Calculated properties

Within r2SCAN, an O atom (bonded to 3 Hf at 2.07 to 2.19 Å; 4.3 Å into the amorphous HfO2 from the electrode's outer plane) in a stack of a-HfO2 and a-SiO2 between two TiN(001) electrodes (+1.7 O/nm²) (remark: one small model of the interface) is found to have a Bader partial charge q of oxygen (ground state) of -1.34 e and an electron gain on the core-hole atom in bands within about 1 eV of the Fermi level of 0.00.
Within RPBE//r²SCAN+rVV10, the reaction H2 → H* + H* (dissociative adsorption) on bare TiN film surface, (100) orientation (periodic surface cell, 1.16 nm²) (remark: r2SCAN+rVV10 missed its lab check on barriers; its electronic state is in doubt) is found to have an activation energy with respect to the adsorbed reactant of 0.94 eV and an overall energy barrier (largest rise from any state to a later one) of 1.02 eV.
Within rev-vdW-DF2, an ordered monolayer of the carboxylic acid C13H26O2 (R-COOH → RCOO* + ½ H2, R = dodecyl) on Ag(111) (clean surface) (5.56 molecules per square nanometre, with 2 in the computational cell) (remark: this kind of calculation missed its lab check; such changes were mostly too negative) is found to have a ΔΦ of -0.34 eV.
An In atom (with a share of the trapped electrons; neighbours O at 2.13, 2.17 and 2.25 Å; nearest metal Zn at 2.64 Å; 1.4 Å from the defect) at an O vacancy (charge 0; the missing O was bonded to 2 In and 2 Zn; nearest metals In at 1.4 Å, Zn at 2.2 Å, Zn at 2.6 Å, Zn at 2.6 Å and In at 2.7 Å) in amorphous 5:1:6 indium-gallium-zinc oxide was studied in HSE06 ΔSCF on r²SCAN geometries (remark: not checked against measurements; a learned potential made the glass), where its In 3d core-level binding energy shift relative to the In average in the defect-free film equals -0.24 eV.
TiCl4 adsorbed on bare tetragonal W2N(001), of the β-Mo2N type (coverage 0.68 per nm², intact) was studied in r²SCAN+rVV10 (remark: this method missed its lab check; the surface is metastable, as it has a lower form), where its Ead (negative values indicate attraction to the surface) equals -5.45 eV.
SnS-type monolayer SnS (strained by -2% along zigzag and clamped along armchair, atoms relaxed from a polar structure) was studied in r2SCAN (remark: not checked against measurements), where its lattice constant along the armchair direction equals 4.485 Å, its lattice constant along the zigzag direction equals 3.868 Å, its separation of the two outermost atomic planes equals 2.97 Å, its armchair component of the polar cation displacement equals 0.499 Å, its 2D in-plane polarisation equals 396 pC/m and its effective charge per metal atom averaged over the polar displacement equals 4.3 e.
Within r2SCAN, a Ga atom (bonded to 5 O; 2.40 Å from the defect) at an O vacancy holding two H (charge +2; as one H on metal and a hydroxyl; the missing O was bonded to 2 In, 1 Ga and 1 Zn; nearest metals Zn at 1.9 Å, In at 2.2 Å, Ga at 2.4 Å, In at 2.6 Å and Zn at 3.2 Å) in amorphous 2:1:2 indium-gallium-zinc oxide (remark: such values missed their lab check; a learned potential made the glass; the sign means little, as η is near 1) is found to have a ⁷¹Ga C_Q of 22.3 MHz and an electric field gradient asymmetry parameter of 0.98.
Within HSE06 on r²SCAN+rVV10 geometries, monolayer GaS supported by a polar CuInP2S6 monolayer (cells: √3×√3 on 1×1, rotation: 30°, strained to fit: polar layer, its dipole: away from GaS, its contact side: without Cu) (remark: not checked against measurements) is found to have a valence band offset (GaS VBM minus polar-layer VBM) of 0.376 eV, an E_VBM(GaS) − E_vac(below the polar layer) of -6.231 eV, a conduction band edge difference (GaS minus polar layer) of 0.938 eV and a vacuum-aligned CBM of GaS (vacuum reference below the polar layer) of -3.031 eV.
Within LAK with a full core hole on r²SCAN geometries, a random O atom in amorphous In-Ga-Zn oxide (In:Ga:Zn = 1:3:2) (defect-free) (remark: such values missed their lab check; a learned potential made the glass) is found to have a centre of gravity of the oxygen K-edge absorption spectrum in the range 528–548 eV (broadened by 1 eV, calibrated to the experimental ZnO peak), mean for the 8 sites with 2 Ga and 1 Zn nearest neighbours of 538.67 eV, a mean O K-edge centroid energy for O bonded to 3 Ga (6 sites, 528–548 eV window, 1 eV broadening, calibrated against the experimental ZnO peak) of 538.75 eV, a centre of gravity of the oxygen K-edge absorption spectrum in the range 528–548 eV (broadened by 1 eV, calibrated to the experimental ZnO peak), mean for the 3 sites with 2 In and 1 Ga nearest neighbours of 538.26 eV and an O K-edge XAS centroid (528–548 eV, 1 eV broadening, calibrated to the measured ZnO peak, averaged over the 3 O sites bonded to 1 In, 1 Ga and 1 Zn) of 538.75 eV.
Within PBE0-D3(BJ)//ωB97X-D3(BJ), gaseous RhCp(NCMe) (name: (acetonitrile)(cyclopentadienyl)rhodium) (remark: the singlet is spin-contaminated, so the true gap is probably about twice this) is found to have a ΔE_elec(singlet − triplet) of 0.19 eV.
a single Co adatom on one layer of pseudomorphic Ni on Co(0001) was studied in RPBE (remark: not checked against measurements; the added element's arrangement is assumed), where its hopping barrier along the easiest diffusion direction equals 0.100 eV.
Within rev-vdW-DF2 with spin-orbit coupling, a stack of MoS2, MoS2 and WS2 (bottom to top) in AbA BaB CbC stacking (atomic planes listed from the bottom, A/B/C for anions, layers strained to share one in-plane unit cell) (remark: not checked against measurements) is found to have a VBM at Γ relative to the vacuum level above of -5.487 eV, a VBM weight on layer 1 from the bottom of 16 %, a VBM weight on layer 2 from the bottom of 56 %, a VBM weight on layer 3 from the bottom of 27 %, an E_CBM at wave vector 0.53 × ΓK w.r.t. the vacuum above the top surface of -4.423 eV and a proportion of the conduction-band-edge state localised in layer 1 from the bottom of 30 %.
SiH4 on an initially clean TiO2(101) surface, anatase polymorph (not dissociated, surface concentration 0.86E14 cm-2) was studied in RPA+rSE@PBEsol//r²SCAN+rVV10 (remark: not checked against measurements), where its Ead (negative values indicate attraction to the surface) equals -0.38 eV.
Within HISS + transition-state theory with r²SCAN prefactors, O-site vacancy in 1:2 In:Ga amorphous oxide (cation atomic ratio) (sample #2, 180 atoms) (remark: a learned potential made the glass; not checked against measurements; corrected for the glass's own relaxation) is found to have a log₁₀(D / cm² s⁻¹) at 100 °C for EF = E_CBM, including trapping at q = 0 of -35.7, a log₁₀(D / cm² s⁻¹) at 200 °C for EF = E_CBM, including trapping at q = 0 of -28.4, a log₁₀(D / cm² s⁻¹) at 300 °C for EF = E_CBM, including trapping at q = 0 of -23.6 and a log₁₀(D / cm² s⁻¹) at 400 °C for EF = E_CBM, including trapping at q = 0 of -20.2.
Within r2SCAN, an O atom (bonded to 2 In and 1 Zn; to 3 In and 1 Zn without the defect; 3.85 Å from the defect) at an O vacancy holding one H (charge -1; as H on metal; the missing O was bonded to 1 In, 1 Ga and 1 Zn; nearest metals Ga at 1.4 Å, In at 1.7 Å, Zn at 2.2 Å, Zn at 3.3 Å and In at 3.5 Å) in InGaZnO4 (amorphous) (remark: not checked against measurements; a learned potential made the glass; metals trap two of the electrons, and in HSE06 such forms are almost never as stable as charge +1; without the cell's charged background, about 0.2 eV higher per unit of positive charge; with the core hole its sign may differ) is found to have a ΔEB(O 1s, initial state) with respect to the pristine-film O average of -0.35 eV and an O 1s BE shift (initial state only, same atom, defective minus pristine) of -0.14 eV.
Within rev-vdW-DF2, loss of one I atom from adsorbed SiBr3I to the surface, forming SiBr3* and I*, on Si-terminated TiSi2 (C54) (111) (remark: this method missed its lab check) is found to have an activation energy (Ea) relative to the adsorbed reactant state of 0.15 eV and an apparent activation energy relative to the gas-phase reactant of -0.39 eV.